DFT results

hydrogen-terminated germanium (111) with one Ge-H bond per top-layer atom, etch step (*Ge)SiHF2 → *GeF + SiHF(g) (SiHF leaving), supercell cross-section 1.25 nm² by r2SCAN+rVV10 -> equilibrium length of the product's new Ge-F bond 1.77 Å